First-principles data

We ran r2SCAN meta-GGA on a (110)-oriented slab of intermetallic Y$_{4}$AgAl$_{3}$ (approx. thickness 10 Å, Cd instead of the outermost Al) and found that its DOS near E$_{F}$ (about ±0.2 eV) is 0.811 states/eV per atom. When a (001) film of AuAgIn (about 9 Å thick, with Sn for the outermost Au) is calculated with HSE06 hybrid DFT (remark: doubtful), the DOS near E$_{F}$ (about ±0.2 eV) is 0.263 states/eV per atom. We ran HSE12 on the intermetallic WMo$_{2}$Co$_{2}$ (110) surface (I4mm, tetragonal) (4.4 Å thin film) and found that its DOS near E$_{F}$ (about ±0.2 eV) is 0.392 states/eV per atom, its spin polarization around the Fermi energy is -4.42 % and its largest single-site spin moment (m$_{max}$) is 1.915 μB. When the (0001) surface of Rh2Pd (P-3m1) (13.2 Å film) is calculated with r2SCAN+SOC, the DOS near E$_{F}$ (about ±0.2 eV) is 1.823 states/eV per atom. When the (11-20) surface of Ti3VCN3 (R3m) (4.4 Å film) is calculated with HSEsol, the DOS near E$_{F}$ (about ±0.2 eV) is 0.342 states/eV per atom. We ran optPBE-vdW on the Pd$_{8}$SbTe$_{2}$ (100) surface (C2/m, monoclinic) (14.2 Å thin film) and found that its DOS near E$_{F}$ (about ±0.2 eV) is 0.454 states/eV per atom. When the (100) face of WP$_{2}$ (tungsten phosphide) (Cmc2$_{1}$, orthorhombic) (4.7 Å thin film) is calculated with DFT (PBEsol) (remark: doubtful), the DOS near E$_{F}$ (about ±0.2 eV) is 0.618 states/eV per atom. We ran r2SCAN meta-GGA on the (010) surface of Hf2Zr2NbN5 (Imm2) (6.8 Å film) (remark: doubtful) and found that its DOS near E$_{F}$ (about ±0.2 eV) is 0.357 states/eV per atom. When the (10-10) face of TaCrGe (tantalum chromium germanide) (P-62m, hexagonal) (17.4 Å thin film) is calculated with r2SCAN meta-GGA, the DOS near E$_{F}$ (about ±0.2 eV) is 0.603 states/eV per atom, the spin polarization around the Fermi energy is 24.06 % and the largest single-site spin moment (m$_{max}$) is 3.235 μB. When the intermetallic HfAgCuIn (110) surface (F-43m, cubic) (13.8 Å thin film) is calculated with r2SCAN+SOC (remark: doubtful: the cells may differ in a second way, such as a distortion that only some of them made, so their differences needn't come from the stated change), the DOS near E$_{F}$ (about ±0.2 eV) is 0.395 states/eV per atom. When the (001) face of PdNi$_{2}$B (palladium nickel boride) (Cmcm, orthorhombic) (10.0 Å thin film) is calculated with r2SCAN meta-GGA, the DOS near E$_{F}$ (about ±0.2 eV) is 0.607 states/eV per atom. We ran vdW-DF-cx on the intermetallic TiPdNiGa (110) surface (F-43m, cubic) (6.4 Å thin film) and found that its DOS near E$_{F}$ (about ±0.2 eV) is 0.683 states/eV per atom.